DFT results

PBE gives Ba2YNbO6 in Fm-3m (-0.75% uniaxial strain along [111]) a static dielectric constant of 77.8. Experimentally, unstrained Ba2YNbO6 (Fm-3m) has a static permittivity of 33 (at 1 MHz).

HSE06@PBE gives HfWO5 in Pm (+3.6% shear strain between [010] and [001]) a calculated band gap of 3.33 eV.